underdense amorphous InGaZnO<sub>4</sub> of density 5.53 g/cm³, O atom (bonded to 1 Ga and 2 Zn; 2.64 Å from the defect) at an O vacancy holding one H (charge -1; as H on metal; the missing O was bonded to 1 In and 2 Ga; nearest metals Ga at 1.6 Å, In at 2.1 Å, Ga at 2.5 Å, Zn at 3.4 Å and In at 3.5 Å) by r2SCAN meta-GGA (remark: such values missed their lab check; a learned potential made the glass; metals trap two of the electrons, and in HSE06 such forms are almost never as stable as charge +1; includes a lasting rearrangement of the glass) -> quadrupole coupling C_Q of ¹⁷O 5.46 MHz, field-gradient asymmetry η 0.47